| Formula | System | Method | Remark | ¹⁷O QCC (C_Q) [MHz] |
|---|---|---|---|---|
| a-InGaO (In:Ga = 3:1) | O atom (bonded to 4 In; 3.66 Å from the defect) at interstitial H (charge -1; as a hydroxyl; nearest metals In at 2.5 Å, In at 2.6 Å, In at 2.8 Å, In at 3.0 Å and In at 3.3 Å) | LAK on r2SCAN geometries | such values missed their lab check; a learned potential made the glass; it may ionize in a larger cell; metals trap two of the electrons, and in HSE06 such forms are almost never as stable as charge +1 | 0.99 |